{"formula": "silicon carbide", "sg": "P63mc", "case": "interstitial Na at the C core of the vacancy-type Frank partial dislocation, 4H polytype, b = 1/4[0001], u = ⟨11-20⟩, stacking-fault plane (0001), lowest-energy core model found, linear defect density 1 per 12.3 Å", "xc": "DFT (r2SCAN)", "shortest interatomic distance to Na at the core in charge state 0 [angstrom]": 2.29, "Loewdin partial charge of the sodium atom at the dislocation core, for overall defect charge 0 [e]": 0.80, "distance r from the core center, most stable site, charge state 0 [angstrom]": 2.8, "excess Voronoi volume, in the undecorated dislocation core, of the lowest-energy site for defect charge 0 [%]": 7.0}